r²SCAN run on HfC (hafnium carbide) [Fm-3m, #225], rhenium impurity atoms dissolved, element-rich limits at μi = μi(pure element) or where a vacancy formation energy reaches zero, other compounds neglected (remark: this method missed its lab check; this route is in doubt) finished: activation energy for Hf-vacancy-mediated diffusion at equilibrium under Hf-rich conditions, referenced to the most stable site = 12.61 eV, Q (V_Hf mechanism, equilibrium, C-rich, from the most stable site) = 11.17 eV
r²SCAN run on HfB2 [P6/mmm], dissolved W, rich limits set by the pure elements or spontaneous vacancies, ignoring other compounds (remark: this method missed its lab check; may not be converged with the cell's size; this route is in doubt) finished: activation energy for Hf-vacancy-mediated diffusion at equilibrium under Hf-rich conditions, referenced to the most stable site = 10.99 eV, Q (V_Hf mechanism, equilibrium, B-rich, from the most stable site) = 7.78 eV